Simulation summary

K4SiGeAs4 (space group I222) | rev-vdW-DF2 | longitudinal speed of sound in a polycrystal 3.451 km/s | transverse speed of sound in a polycrystal 1.825 km/s | elastic Debye temperature 194.3 K
Zr3TiN2 (space group No. 38) | PBEsol | longitudinal speed of sound in a polycrystal 7.132 km/s | transverse speed of sound in a polycrystal 4.007 km/s | elastic Debye temperature 540.8 K
CaMgSe2 (space group P4/mmm) | PBEsol | longitudinal speed of sound in a polycrystal 5.156 km/s | transverse speed of sound in a polycrystal 3.046 km/s | elastic Debye temperature 353.4 K
NbVB8 (space group C2/m) | HSE06 | longitudinal speed of sound in a polycrystal 11.00 km/s | transverse speed of sound in a polycrystal 6.882 km/s | elastic Debye temperature 1111 K
BaSrCrTaO6 (space group No. 216) | PBEsol (remark: not the ground state) | longitudinal speed of sound in a polycrystal 6.640 km/s | transverse speed of sound in a polycrystal 3.855 km/s | elastic Debye temperature 549.7 K
FeIr7 (space group No. 225) | SevenNet-l3i5 (machine-learned potential) (remark: not the ground state) | longitudinal speed of sound in a polycrystal 4.933 km/s | transverse speed of sound in a polycrystal 2.537 km/s | elastic Debye temperature 348.9 K
Sc2TiCu3 (space group No. 65) | PBEsol | longitudinal speed of sound in a polycrystal 5.140 km/s | transverse speed of sound in a polycrystal 2.379 km/s | elastic Debye temperature 318.8 K
YNi3Al2 (space group No. 65) | PBEsol | longitudinal speed of sound in a polycrystal 6.108 km/s | transverse speed of sound in a polycrystal 3.331 km/s | elastic Debye temperature 453.5 K
ZrRuAl (space group Cmcm) | PBEsol | longitudinal speed of sound in a polycrystal 5.988 km/s | transverse speed of sound in a polycrystal 3.112 km/s | elastic Debye temperature 404.6 K
MgIn3O (space group No. 221) | MACE-MPA-0 (machine-learned potential) | longitudinal speed of sound in a polycrystal 2.424 km/s | transverse speed of sound in a polycrystal 1.304 km/s | elastic Debye temperature 158.8 K
YAuAgAl (space group No. 216) | PET-OMat-S (machine-learned potential) | longitudinal speed of sound in a polycrystal 3.502 km/s | transverse speed of sound in a polycrystal 1.198 km/s | elastic Debye temperature 150.1 K
MgCdZnSe2S (space group P1) | HSE06 | longitudinal speed of sound in a polycrystal 4.405 km/s | transverse speed of sound in a polycrystal 2.200 km/s | elastic Debye temperature 251.8 K